Calculated properties

DD-PBE0 on HSE06 geometries gives the Ca–Cd complex (Ca(Ga)–Cd(Ga)) in gallium(III) nitride (charge +1, spin 3/2, about C1 symmetry, nucleus: Cd with 4 N at 2.12 to 2.17 Å, part of the defect, 4.01 Å from the atom with the most spin) (remark: a state with opposed spins is lower; the ground state is unsure; the isotropic part lacks core polarization) an isotropic hyperfine parameter a(¹¹¹Cd) of 219 MHz and an axial part (A∥ − a_iso)/2 of the cadmium-111 hyperfine interaction of -8.25 MHz.
r²SCAN on HSE06 geometries predicts that substitutional Cd on the Si site in 4H-silicon carbide (4H polytype, charge -1, spin 1/2, on the hexagonal site of Si, about C1 symmetry, nucleus: Cd with 4 C at 2.13 to 2.22 Å, part of the defect, 2.22 Å from the atom with the most spin) (remark: the isotropic part lacks core polarization) has an isotropic hyperfine parameter a(¹¹¹Cd) of 246 MHz and an axial part (A∥ − a_iso)/2 of the cadmium-111 hyperfine interaction of -73.7 MHz.
PBEsol on HSE06 geometries gives substitutional Cd on the Ti site in antiferrodistortive STO (charge -1, spin 1/2, about C1 symmetry, nucleus: Cd with 6 O at 2.14 to 2.22 Å, part of the defect, 4.38 Å from the atom with the most spin) (remark: this charge is never the stable one; some of the distortion may be the host's own; the isotropic part lacks core polarization) an isotropic hyperfine parameter a(¹¹¹Cd) of 45.4 MHz and an axial part (A∥ − a_iso)/2 of the cadmium-111 hyperfine interaction of -23.4 MHz.